Calculated properties

Compound; Symmetry; System; Functional; Remark; Result
amorphous InGaZnO4 with 6.9 OH groups/nm²; -; "O atom (in Br2HOSn; bonded to H and Sn, and to Ga of the surface) of the adsorbed product of the step O-SnBr3* + H2O → O-SnBr2(OH)* + HBr (earlier: SnBr4 binds at O-H and loses Br as HBr), coverage 0.86 per nm²"; HSE06 ΔSCF on r²SCAN+rVV10 geometries; "not checked against measurements; one small patch, and a learned potential made the glass; the surface is metastable, as it has a lower form; the product may have lower forms"; O 1s core-level shift with respect to O bound to 2 H atoms in gaseous H2O -2.91 eV
pristine (10-10) facet of hexagonal wurtzite ZnO; -; "etch step (*Cl)2(*O)2(*OH)Zn → the surface without it + ZnCl2(g) (ZnCl2 leaving; once the site has reacted with 2 HCl), 1.34 nm² cell"; RPBE//r²SCAN+rVV10; not checked against measurements; reaction energy to separated products 1.65 eV
amorphous indium gallium zinc oxide with an atomic ratio of In:Ga:Zn = 2:1:1; -; "Zn atom (bonded to 4 O; 3.36 Å from the defect) at an O vacancy with one H 2.1 Å away (charge -1; as H on metal; the missing O was bonded to 2 Ga and 1 Zn; the metals nearest to the vacant site are Ga at 1.6 Å, Zn at 1.9 Å, Ga at 1.9 Å, Ga at 2.7 Å and Zn at 3.4 Å)"; HSE06 on r²SCAN geometries; "such values missed their lab check; a learned potential made the glass; it may ionize in a larger cell; metals trap two of the electrons, and in HSE06 such forms are almost never as stable as charge +1"; ⁶⁷Zn C_Q -8.1 MHz
amorphous In-Ga-Zn oxide (In:Ga:Zn = 5:1:6); -; Zn atom (bonded to 4 O at 1.90 to 2.07 Å), defect-free, quenched sample 7; HSE06 on r²SCAN geometries; "such values missed their lab check; a learned potential made the glass"; ⁶⁷Zn C_Q 33.3 MHz
amorphous indium gallium zinc oxide with an atomic ratio of In:Ga:Zn = 1:2:1; -; In atom (bonded to 6 O at 2.10 to 2.39 Å), defect-free, quenched sample 8; DFT-r2SCAN; "such values missed their lab check, which had only other elements; a learned potential made the glass"; "C_Q(¹¹⁵In) -117 MHz; asymmetry parameter of the nuclear quadrupole interaction 0.67"
bixbyite In2O3; Ia-3; C on O's site next to Ti on In's site, in its lowest form at each charge; DFT-r2SCAN; not checked against measurements; "algebraically smallest eigenvalue of P_ij, the elastic dipole tensor, in the +1 charge state with E_F at the valence-band edge (positive if the crystal expands) -6.8 eV; intermediate principal value of the elastic dipole tensor (positive = expansive) for charge state +1, Fermi level at the VBM -2.5 eV; largest principal value of the elastic dipole tensor in charge state +1 with the Fermi level at the VBM (positive for lattice expansion) 1.0 eV"
a-Si3N4 with 4.3 NH2/nm² and 4.3 NH/nm²; -; "etch step (*N)SiF3 + HF(g) → *NH + SiF4(g) (HF breaking the last Si-N back bond; once the site has reacted with 2 HF), at the Si that starts bonded to F at 1.58, F at 1.58, F at 1.58 and N at 1.67 Å, whose 1.67 Å bond breaks, 1.16 nm² cell"; rev-vdW-DF2//r²SCAN+rVV10; "r2SCAN+rVV10 missed its lab check on barriers; a higher saddle may lie on the way; its edge-sharing tetrahedra may be unusually reactive; one patch of a glass that a learned potential made; one site of one small amorphous model; the surface is metastable, as it has a lower form"; "intrinsic activation barrier (referenced to the adsorbed reactants) 1.31 eV; saddle-point energy relative to the separated-reactant asymptote 0.50 eV; reverse activation energy relative to the adsorbed products 0.90 eV"
initially bare 4H-SiC(11-20) slab + 14.9 S nm⁻²; -; removal of one surface atom as CS2(g), 1.07 nm² cell; r²SCAN+rVV10; "not checked against measurements; a rebuilt layer, which a real surface needn't reach; an upper bound"; removal energy at the easiest site found, with any ligands taken from the surface 3.26 eV
Si(100)-(2×1):H surface (one H per dimer atom) after substitution of I for H at 3.4 sites/nm²; -; recoil ejection of I from the surface, kick along the outward normal to the I atom, which has 1 I-Si bond to the surface and is outermost, 1.18 nm² cell at 0 K, one trajectory after a recoil of 4.355 eV; r²SCAN molecular dynamics; -; "local magnetic moment in the atomic spheres of the I at 20.59 fs 0.00 Bohr magnetons; local magnetic moment in the atomic spheres of the I at 42.59 fs 0.00 Bohr magnetons; local magnetic moment in the atomic spheres of the I at 71.19 fs 0.00 Bohr magnetons; local magnetic moment in the atomic spheres of the I at 106.39 fs 0.00 Bohr magnetons; local magnetic moment in the atomic spheres of the I at 152.59 fs 0.40 Bohr magnetons"
In at the Σ19 (116)[1-10] STGB in bcc Mo; -; substituting for Mo 3.1 Å from the boundary plane, one solute atom per 0.61 nm²; DFT-r2SCAN; this method missed its lab check; energy of the segregated solute minus that of the solute on a substitutional site in bulk Mo -0.84 eV
amorphous hydrogenated silicon-rich nitride (SiN:H) with 13 atomic percent hydrogen (simulation cell Si52N56H16); -; reaction Si-H + H2 → Si-H + H2 of one molecule with one Si-H bond, at one 1.48 Å bond picked for a low product, with the attacked Si bonded to 2 H and 2 N, and the leaving H to 1 Si; r²SCAN+rVV10; "this method missed its lab check on reaction energies; the glass is a bond-switching model; an exchange, so it measures only a rearrangement of the glass"; "G(products) − G(reactants) at 25 °C with the by-product in the gas phase and each gas at 1 bar 0.00 eV; G(products) − G(reactants) at 400 °C with the by-product in the gas phase and each gas at 1 bar 0.00 eV; G(products) − G(reactants) at 900 °C with the by-product in the gas phase and each gas at 1 bar 0.00 eV"
wurtzite AlN; P63mc; C on N's site next to Hf on Al's site, charge +1, spin 1/2, about C3v symmetry, nucleus: Al with 4 N at 1.89 to 1.90 Å, 2.87 Å from the atom with the most spin; DFT-HSE06; the isotropic part lacks core polarization; "smallest-magnitude principal component of A(²⁷Al) 6.81 MHz; intermediate-magnitude principal value of the ²⁷Al hyperfine tensor 6.81 MHz; aluminum-27 A-tensor principal value with the largest magnitude 7.82 MHz"
elementary step SiHCl3* → SiCl3* + H* on the Si termination of tetragonal MoSi2(112) at 8.1 nm⁻² Cl precoverage; -; 1.24 nm² cell; RPBE//rev-vdW-DF2; "the layer has a lower arrangement that the search missed; the surface itself rearranges; the layer rearranges into a higher form than its reference, and a lower one may exist; may include a further rebuilding of the surface"; transition-state energy referenced to the vapor-phase reactant 3.63 eV
low quartz (SiO2); -; zirconium-fluorine pair (Zr_Si–F_i), charge 0, spin 1/2, about C1 symmetry, nucleus: O with 2 Si at 1.61 Å, 2.42 Å from the atom with the most spin; DFT-HSE06; -; "¹⁷O isotropic hyperfine coupling constant -6.72 MHz; axial component of the ¹⁷O hyperfine tensor, (A∥ − A_iso)/2 -8.30 MHz; e²qQ/h for ¹⁷O -4.41 MHz; nuclear quadrupole coupling asymmetry η 0.32; spin density integrated over the atom's Voronoi cell 0.042 electrons; s contribution to the site's PAW-sphere spin magnetisation 0.001 electrons"
reaction Ir(EtCp)(chd)* → Ir(cyclo[C(CHCH3)CHCHCHCH])(chd)* + H* on Ir(211); -; chd: 1,3-cyclohexadiene; optB88-vdW//rev-vdW-DF2; "the same calculation in rev-vdW-DF2 missed its lab check; an adsorbate's ring lies on the surface, and has nearly left its metal; the saddle is mainly another motion than the bond's breaking"; intrinsic activation energy of the surface step, from the adsorbed reactant 0.37 eV
a free-standing (112) film of 8 cation layers cut from tetragonal (P42/nmc) Hf0.5Zr0.5O2; -; indexed on a 3.6 × 3.6 × 5.2 Å cell, Hf and Zr in alternate planes, with 1 HCl taken up on each face per 37 Å² cell; r²SCAN+rVV10; "not checked against measurements; it may have no barrier to the lower form; sensitive to the arrangement of H; only metastable"; "mean Bader charge of the cations in cation layer 7 from the higher-vacuum-level face 2.65 e; mean Bader charge of the cations in cation layer 8 from the higher-vacuum-level face 2.62 e"